compound & symmetry & method & remark & formation energy [eV per atom] & experimental value \\
\hline
MgZnCd2Se4 & Cm & PBEsol+D3(BJ) & doubtful: it includes the strain energy of another functional's geometry & -0.7 & - \\
tetragonal YRhInAl$_{4}$ & P4/mmm & SevenNet-l3i5 (machine-learned potential) & - & -0.6 & - \\
Ca2BiCl & R-3m & MS0 & - & -1.4 & - \\
BaSnF₄ & Amm2 & r²SCAN+rVV10 & - & -3.3 & - \\
Cu5NiSn2 & I4/mmm & HSE & - & 0.0 & - \\
Ru4Al3Sn & Pmmm & HSE & - & -0.7 & - \\
cubic Sc$_{2}$RuAl & Fm$\bar{3}$m & LDA & - & -0.5 & - \\
MgTaIr2 & P4/mmm & GGA-PBEsol & - & -0.5 & - \\
orthorhombic CaZnVO$_{4}$ & Imma & LDA & doubtful: it includes the strain energy of another functional's geometry & -2.4 & - \\
rhombohedral HgTiO$_{3}$ (mercury titanate) & R$\bar{3}$ & r²SCAN & - & -2.1 & - \\
orthorhombic AgSbS$_{2}$ (silver antimony disulfide) & Pnma & HSE06+D3(BJ) & - & -0.3 & AgSbS2 (phase not stated): formation enthalpy -103 kJ/mol (298 K, EMF) \\
rhombohedral La$_{2}$SrSnO$_{6}$ & R$\bar{3}$ & r²SCAN & - & -3.1 & - \\
orthorhombic ZnIn$_{2}$O$_{4}$ (zinc indate) & Cmcm & GGA-PBEsol & - & -1.4 & - \\
tetragonal TaAlW$_{6}$ & P4/mmm & LAK & - & 0.0 & - \\
tetragonal La$_{2}$PtAu & P4/mmm & SCAN & - & -1.1 & - \\
tetragonal Cs$_{2}$MgI$_{2}$Cl$_{2}$ & I4/mmm & r²SCAN+D3(BJ) & - & -2.1 & - \\
NaNO2 & Imm2 & HSE & - & -0.9 & formation enthalpy -358.65 kJ/mol, or -0.92929 eV/atom (298 K) \\
trigonal Zr$_{6}$CN$_{5}$ & P$\bar{3}$m1 & r²SCAN+SOC & - & -1.8 & - \\
tetragonal W$_{4}$C$_{3}$ & I4/mmm & rev-vdW-DF2 & doubtful: it includes the strain energy of another functional's geometry & 0.1 & - \\
Pb2MgSnTe4 & P4mm & r²SCAN & - & -0.5 & - \\
La2ZnIn & Pmm2 & SOGGA & - & -0.4 & - \\
rhombohedral ordered LiMg$_{0.5}$Zn$_{0.5}$N & R3m & r²SCAN & - & -0.6 & - \\
rhombohedral Ga$_{6}$BAs$_{7}$ & R3m & r²SCAN & - & -0.3 & - \\
orthorhombic Sc$_{4}$AsP$_{2}$Te & Cmmm & MS0 & - & -1.5 & - \\
trigonal Sc$_{2}$O$_{2}$Se & P$\bar{3}$m1 & r²SCAN & - & -3.2 & - \\
tetragonal SrCuIn$_{2}$Ge & I4mm & GGA-PBEsol & - & -0.4 & - \\
monoclinic LaYTa$_{2}$O$_{8}$ & C2 & LDA & doubtful: it includes the strain energy of another functional's geometry & -3.6 & - \\
TiIrGeSi & Cmmm & SevenNet-l3i5 (machine-learned potential) & - & -0.5 & - \\
monoclinic SrCa$_{2}$PbTe$_{4}$ & P2/m & AM05 & - & -1.3 & - \\
MoIr & P4/mmm & RPA@r²SCAN & - & -0.3 & - \\
trigonal Ir$_{2}$CoAl$_{3}$ & P$\bar{3}$m1 & LDA & - & -0.9 & - \\
orthorhombic HfCoZn & Cmcm & MACE-MPA-0 (machine-learned potential) & - & -0.4 & - \\